Computed values

At the vdW-DF-cx level, tetragonal Ir1 Pt4 in I4/m, #87 (uniaxial [110] strain of +2%) shows a volume of 15.0 Å³ per atom.
According to PET-MAD-S 1.6 (machine-learned potential), Rb2InBiBr6 in R3 has an energy of formation of -1.43 eV per atom.